Q: What does DD-PBE0 on HSE06 geometries give for the silicon–titanium complex (Si(N)–Ti(Si)) in β-Si₃N₄ (charge +2, spin 3/2, on the N site with 3 Si at a mean 1.74 Å, about Cs symmetry, nucleus: Ti with 5 N at 2.34 to 2.75 Å and 3 Si at 2.56 to 2.66 Å, part of the defect and with the most spin) (remark: transition-metal guests' couplings missed their lab check; the ground state is unsure; the orbital term is left out, and may be large)?
A: The dipolar hyperfine constant T for ⁴⁷Ti (A∥ = a_iso + 2T) is 0.94 MHz.